The (11-20) facet of In3GaPSb3 in R3m, no. 160 (8.8 Å film) was studied in DFT (r2SCAN), where its conduction band minimum below the vacuum level equals 3.79 eV. Within PBEsol+DMFT, ZrW2MoSe3S5 in Pm, no. 6 is found to have a maximum long-time d-shell magnetic moment in the paramagnetic phase of 0.053 μ_B, a maximum instantaneous local moment of a d shell of 1.742 μ_B and a mass enhancement m*/m of 1.006. Within LDA+U, a substitutional lithium impurity at the zinc site (4-fold site) in Zn2VO4 in Imma, no. 74 (1 in 8) is found to have a total magnetic moment per cell of 3 μ_B and a highest spin moment of any atom of 0.939 μ_B. Within hybrid DFT (HSE06), the (100) surface of ScPt2Si2 in P4/nmm (5.8 Å film) (remark: doubtful) is found to have a DOS within ~0.2 eV of EF of 0.454 states/eV per atom. Within DFT (r2SCAN), MgMnNi2N in P4/mmm is found to have an incompressibility of 155 GPa. A substitutional platinum impurity at the cobalt site in TiCoNiAl in F-43m, no. 216 (1 in 8) was studied in DFT (PBEsol), where its DOS within ~0.4 eV of EF equals 0.870 states/eV per atom, its total magnetic moment per cell equals 0.002 μ_B and its highest spin moment of any atom equals 0.001 μ_B. Within SevenNet-0 (machine-learned potential), MnRh2Si in Fm-3m is found to have a volume per atom of 13.5 A^3/atom. Within DFT (PBEsol), a neutral selenium antisite on the indium site (5-fold site) in In3Se2 in Fdd2, no. 43 (30-atom cell) is found to have a DOS within ~0.4 eV of EF of 0.262 states/eV per atom.